Simulation summary

We ran r2SCAN+rVV10 with dielectric-dependent hybrid r2SCAN band edges on the tetragonal CdSnAs2(101)/tetragonal ZnSnAs2(101) heterointerface, coincidence cell 2 (remark: not checked against measurements) and found that its valence offset (film less substrate) is -0.01 eV and its conduction offset (film less substrate) is -0.45 eV. We ran r2SCAN on RhTe2 on ZnO(000-1) and found that its interface energy is 1.12 J/m². We ran a dielectric-dependent hybrid+SOC on the KTaO3/LaxBi1−xScO3 (x = 0.5) heterojunction, coherently strained to (001)-oriented KTaO3 and found that its hole barrier from the first layer into the second is -0.963 eV, its theoretical first layer's gap is 3.775 eV and its theoretical second layer's gap is 3.815 eV. When hexagonal YGa2(11-20) on a hexagonal CaIn2P2(0001) substrate is calculated with r2SCAN+rVV10, the shortest distance across is 2.64 Å and the interface dipole is 0.12 eV. We ran r2SCAN+rVV10 on WTe2 on WSeS and found that its binding energy is 17.52 meV/Å², its spacing is 3.647 Å and its interface dipole is -0.087 eV. When the rhombohedral NaBiO3(0001)/monoclinic NiPS3(001) heterointerface is calculated with r2SCAN+rVV10 with HSE06 band edges, the valence offset (film less substrate) is -0.98 eV and the conduction offset (film less substrate) is -1.34 eV. We ran r2SCAN+rVV10 on rhombohedral Bi(0001) on a hexagonal ZrNi3(0001) substrate and found that its work of separation is 1.77 J/m², its shortest distance across is 2.56 Å and its contact potential is -0.58 eV. We ran HSE06+SOC on the Ge/InxGa1−xAs (x = 0.3125) heterojunction, coherently strained to (110)-oriented Ge (remark: this method failed a lab check: barrier for electrons) and found that its electron barrier from the first layer into the second is -0.206 eV. When interfacial arsenic impurity on silicon lattice sites, Pt2Si(001) on Si(001) (0.84 × 10¹⁴ atoms per square centimeter) is calculated with r2SCAN (remark: the contact is strongly strained; an idealized interface; this method failed its lab check), the segregation energy (from the interior of Si) is -0.28 eV and the segregation energy (from the interior of Pt2Si) is -1.64 eV. When CdSe/MgS0.9375Se0.0625 on InP(001) is calculated with HSE06+SOC, the electron barrier from the first layer into the second is 1.525 eV, the hole barrier from the first layer into the second is 1.286 eV, the theoretical first layer's gap is 1.304 eV and the theoretical second layer's gap is 4.115 eV. When the Ge/ZnSe1−xTex (x = 0.3125) heterojunction, coherently strained to (110)-oriented Ge is calculated with HSE06+SOC (remark: this method failed a lab check: barrier for electrons), the electron barrier from the first layer into the second is 0.235 eV. When the Al/Al2O3 interface is calculated with r2SCAN with HSE06 band edges (remark: a learned potential made the glass; doubtful), the hole barrier is 4.605 eV.